## KInMoWO8 (space group P3m1)
DFT (r2SCAN) results
V/N: 18 Å³/atom

## hexagonal Ta4GaGeC2 (space group #187)
hybrid DFT (HSE06) results
calculated energy band gap: 0.0 eV